First-principles data

With DFT-HSE06, we obtain for the (110) surface of Ba2MgBi2 [Cmc21] (14.4 Å film) a calculated minimum direct band gap of 0.951 eV.

Calculations on a nanosheet of InSbS4 [P2/m, #10] (3 layers thick) with DFT-HSE06 yield a calculated minimum direct band gap of 1.525 eV.

With WC, we obtain for AgPbAsS3 [P2_1/c, #14] a calculated minimum direct band gap of 1.224 eV.

With DFT-HSE06, we obtain for the Tl2Cu2GeTe4 (110) surface [Fmm2, #42] (d_slab = 12.4 Å) a calculated minimum direct band gap of 1.341 eV.

Calculations on a nanosheet of Sc2CF2 [P-3m1, #164] (4 layers thick) with rVV10 yield a calculated minimum direct band gap of 1.384 eV.

Calculations on the YMoN3 (010) surface [P2_1/m, #11] (d_slab = 7.3 Å) with TASK yield a calculated minimum direct band gap of 1.942 eV.

Calculations on the ordered BeHg0.5Zn0.5Se2 (010) surface [Cm, #8] (d_slab = 7.7 Å) with DFT-HSE06 yield a calculated minimum direct band gap of 2.763 eV.

Calculations on a nanosheet of HfSn2S3Se3 [R3, #146] (number of layers: 1) with HSEsol yield a calculated minimum direct band gap of 1.683 eV.